Within r²SCAN, CdS₂Sn (space group C2/m, #12) is found to have a shortest center-to-vertex distance in the Sn coordination polyhedron of 2.815 Å and a d_max from Sn to its first coordination shell of 2.920 Å.